Calculated properties

PtNi2Cu3Al6 (P4mm), Ag substituting for Ni (site 1 of 2), 1 in 8 / DFT (PBEsol) / electronic density of states near the Fermi level (within about 0.4 eV): 0.250 states/eV per atom
Al2Ga3P5 (Imm2) / DFT (PBEsol) / mean atomic volume: 20.3 A^3/atom
Ag2Cu3NiSn2 (Pm), neutral Ag vacancy (next to 2 Ag, 4 Cu, 2 Ni and 4 Sn), 32-atom cell / r²SCAN+rVV10 / electronic density of states near the Fermi level (within about 0.4 eV): 0.372 states/eV per atom
Sc3Pd2 (R-3, rhombohedral), Lu-on-Sc substitution (10-fold site), 1 in 18 / DFT (r2SCAN) / electronic density of states near the Fermi level (within about 0.4 eV): 1.004 states/eV per atom
BaGa3Al (I4mm, tetragonal) / WC / calculated electronic band gap: 0.00 eV
Co2Al3 (R-3m, rhombohedral), (10-11) face, 9.4 Å film / MS-B86bl / net spin moment: 0.45 μB per atom
MgPd3In3 (R-3m, rhombohedral), neutral Pd monovacancy, 28-atom cell / DFT (PBEsol) / electronic density of states near the Fermi level (within about 0.4 eV): 0.394 states/eV per atom
Ru5Pt (P-6m2), (11-20) surface, 5.4 Å film / DFT (r2SCAN) / work function φ: 4.59 eV
ordered Hf0.5Zr1.5SnS2Se4 (Cm, monoclinic) / rev-vdW-DF2 (remark: doubtful: the gap is so narrow that the bands may be inverted) / CBM effective mass: 0.43 mₑ
TaNb2SiC4 (P3m1, trigonal), neutral antisite Ta on the Si sublattice, 32-atom cell, from the pure elements / LAK (remark: doubtful: it includes the strain energy of another functional's geometry) / defect formation enthalpy ΔHf: -0.53 eV
Y2Sc4InN7 (Imm2, orthorhombic), neutral Sc monovacancy (site 2 of 4), 28-atom cell, from the pure elements / optB86b-vdW (remark: doubtful: it includes the strain energy of another functional's geometry) / defect formation enthalpy ΔHf: 9.51 eV
Ir2CoAl4 (R-3m, rhombohedral), (0001) face, 13.3 Å film / DFT (PBEsol) / work function φ: 4.47 eV
BaZn2InSn (P4/nmm, tetragonal) / v2-sregTM / electronic density of states near the Fermi level (within about 0.2 eV): 0.344 states/eV per atom
BaNiGe (Pnma, orthorhombic), (100) face, 8.8 Å film / hybrid DFT (HSE06) / calculated electronic band gap: 0.00 eV
CaTcF6 (Fm-3m, cubic) / mBEEF (remark: doubtful: the average over energy may be far from the value at the Fermi level itself, and can even change the other way) / electronic density of states near the Fermi level (within about 0.4 eV): 1.035 states/eV per atom
MnNiSn (F-43m, cubic) / BLYP / electronic density of states near the Fermi level (within about 0.4 eV): 0.568 states/eV per atom / degree of spin polarisation around EF: 14.24 % / largest atomic spin magnetic moment: 3.155 μ_B
Rb2GeClBr3 (Immm) / hybrid DFT (HSE06) / calculated lowest direct bandgap: 1.821 eV
Rb4HfTe4 (I-42m), (110) surface, 5.2 Å film / r²SCAN+SOC (remark: doubtful: it includes the strain energy of another functional's geometry) / surface energy σ: 0.22 J/m^2
Sr2Bi3 (Pnna, orthorhombic), (001) face, 9.9 Å film / DFT (r2SCAN) (remark: doubtful: the cells may differ in a second way, such as a distortion that only some of them made, so their differences needn't come from the stated change) / surface energy σ: 0.64 J/m^2
ordered In0.5Ga0.5P0.5Sb0.5 (P3m1, trigonal), Se-on-Sb substitution, 1 in 9 / MACE-MPA-0 (machine-learned potential) / substitutional energy: -0.43 eV
MgCd2ZnTe3S (Cm) / hybrid DFT (HSE06) / energy of mixing ΔE_mix (reference states: MgCd2ZnTe4 and MgCd2ZnS4, both in space group P-42m): 31.43 meV atom⁻¹
Sb2SeTe2 (P2/m), sheet, 3 layers / r²SCAN+D3(BJ) / ionisation energy: 4.94 eV
Rh2NiGa3 (P4/mmm, tetragonal), Sn-on-Ga substitution (14-fold site), 1 in 12 / hybrid DFT (HSE06) / electronic density of states near the Fermi level (within about 0.4 eV): 0.307 states/eV per atom
Ca2Zn3Ga4Si (C222, orthorhombic), Li-on-Ga substitution (site 2 of 3), 1 in 12 / hybrid DFT (HSE06) / substitutional energy: 0.29 eV
AlB2PAs2 (Imm2, orthorhombic) / DFT (r2SCAN) / hole conductivity effective mass (directional harmonic mean): 0.258 mₑ
Ca2MnNi4Ge3 (C222), Sr substituting for Ca, 1 in 6 / DFT (PBEsol) (remark: not the ground state) / a-axis lattice constant: 5.650 angstrom / b-axis lattice constant: 5.653 angstrom / lattice parameter c: 9.931 angstrom / average bond length at the dopant site (16 nearest neighbors): 3.146 angstrom / relative variation of the volume per atom: 1.208 %
FeCo5 (P-3m1), (10-10) surface, 10.2 Å film / DFT (PBEsol) (remark: doubtful: the cells may differ in a second way, such as a distortion that only some of them made, so their differences needn't come from the stated change) / net spin moment: 1.84 μB per atom
PtCu3Al (R3m, rhombohedral), neutral Pt monovacancy, 35-atom cell, from the pure elements / r²SCAN+SOC (remark: doubtful: it includes the strain energy of another functional's geometry) / defect formation enthalpy ΔHf: 1.63 eV
SrPd2Bi2 (P-1, triclinic), neutral Pd monovacancy (9-fold site), 30-atom cell / r²SCAN+D3(BJ) / electronic density of states near the Fermi level (within about 0.4 eV): 0.470 states/eV per atom
PdCu6 (R-3m, rhombohedral) / DFT (PBEsol) / electronic density of states near the Fermi level (within about 0.4 eV): 0.305 states/eV per atom
ordered In0.4Al0.6Sb (I-4m2, tetragonal), neutral Al monovacancy (site 2 of 2), 30-atom cell, from the pure elements / vdW-DF-C09 (remark: doubtful: it includes the strain energy of another functional's geometry) / defect formation enthalpy ΔHf: 2.32 eV
Pd5Se8 (I-4m2, tetragonal), neutral Se self-interstitial, 26-atom cell / OFR2 / electronic density of states near the Fermi level (within about 0.4 eV): 0.440 states/eV per atom